Cd2Hg2ZnSe5 in Cm, -1.5% biaxial strain in the (001) plane / PET-OMAD-S (machine-learned potential) (remark: without LO-TO splitting) / ω_max(Γ) 211 1/cm
tetragonal Co8 Pd1 in #139, +3% biaxial strain in the (001) plane / r2SCAN+rVV10 / atomic volume 11.4 Å3/atom
ZrTa2C2 in Immm / r2SCAN / atomic volume 14.0 Å3/atom
L12 TiIr3 in Pm-3m / r2SCAN / unit cell dimension a 3.851 Å / ρ_calc 18.16 g/cm³ / mean nearest-neighbour distance 2.723 Å / minimum first-shell distance around Ir 2.723 Å / longest Ir bond length in the first coordination shell 2.723 Å; vs experiment: a = 3.85 Å (AuCu3 type)